Calculated properties

Sn3InY12 (P4/mmm) | PBEsol | average DOS within approximately ±0.4 eV of the Fermi level: 1.217 states/eV per atom